Computed values

- tetragonal Ta₂Si (P4/nmm): WC electronic DOS in a window of about ±0.2 eV centered on the Fermi energy 0.495 states/eV per atom
- tetragonal AlTa₈ (I4/mmm), biaxial ε∥ = -1%, (001) plane: r2SCAN+SOC electronic DOS in a window of about ±0.2 eV centered on the Fermi energy 0.956 states/eV per atom, elastic strain energy 2.209 meV atom⁻¹, direction-averaged in-plane stress σip (positive for tension) -2.131 GPa
- monoclinic SnPdTe₄ (C2/m), using the PdSnSe₄ cell parameters: DFT-LDA electronic DOS in a window of about ±0.2 eV centered on the Fermi energy 0.486 states/eV per atom
- BaLaPd2P2 (P-3m1), at 1.5 GPa: optB86b-vdW electronic DOS in a window of about ±0.2 eV centered on the Fermi energy 0.267 states/eV per atom
- orthorhombic Ga₂AuAlBa (Imm2): GGA-PBEsol electronic DOS in a window of about ±0.2 eV centered on the Fermi energy 0.411 states/eV per atom, isotropic shear modulus μ (Hill approximation) 34.26 GPa, Hill-averaged Young's modulus 87.64 GPa, free-carrier plasma energy averaged over all directions 5.071 eV, ⟨ρλ⟩ (orientational average) 14.11 10⁻¹⁶ Ω m², νH 0.279
- hexagonal Al₃Cu₂Ca (P6/mmm): vdW-DF2 electronic DOS in a window of about ±0.2 eV centered on the Fermi energy 0.291 states/eV per atom
- tetragonal In₄CuNi (P4/mmm), 1.5 GPa: GGA-PBEsol electronic DOS in a window of about ±0.2 eV centered on the Fermi energy 0.345 states/eV per atom
- VNb (Cmmm): MS-B86bl electronic DOS in a window of about ±0.2 eV centered on the Fermi energy 1.552 states/eV per atom, average electron speed at the Fermi level 4.140 10⁵ m/s
- monoclinic Pb₂Si₃C₃ (Pm): r2SCAN+SOC electronic DOS in a window of about ±0.2 eV centered on the Fermi energy 0.281 states/eV per atom
- cubic PtVHf₂ (Fm-3m): HSEsol electronic DOS in a window of about ±0.2 eV centered on the Fermi energy 0.806 states/eV per atom, spin polarisation in the vicinity of the Fermi level -30.83 %, maximum local spin moment 2.117 μB
- trigonal MoNbSe₂Te₂ (P3m1): r²SCAN electronic DOS in a window of about ±0.2 eV centered on the Fermi energy 0.523 states/eV per atom, maximum local spin moment 0.000 μB
- bcc Ta, strained +6.75% in shear between [110] and [001]: mBEEF electronic DOS in a window of about ±0.2 eV centered on the Fermi energy 1.345 states/eV per atom, average electron speed at the Fermi level 6.050 10⁵ m/s, elastic strain energy 16.25 meV atom⁻¹, τ 3.871 GPa